DFT results

When PbSn3Se4 in Pm-3m, cubic is calculated with PBE, the mixing energy relative to PbSe and SnSe in the Fm-3m structure is 5.271 meV atom⁻¹. We ran LDA on PbSnSe2 in P4/mmm, tetragonal (remark: doubtful: it includes the strain energy of another functional's geometry) and found that its mixing energy relative to PbSe and SnSe in the Fm-3m structure is 3.093 meV atom⁻¹. We ran B3LYP on Pb3SnSe4 in Pm-3m, cubic (remark: doubtful: it includes the strain energy of another functional's geometry) and found that its mixing energy relative to PbSe and SnSe in the Fm-3m structure is 1.800 meV atom⁻¹.